ordered Mg0.25Hg0.25Cd0.5Te (space group I-4)
functional: HSE06
remark: doubtful: it includes the strain energy of another functional's geometry
ΔE_mix vs. I-42d MgCdTe2 and I-42d HgCdTe2: 2.279 meV per atom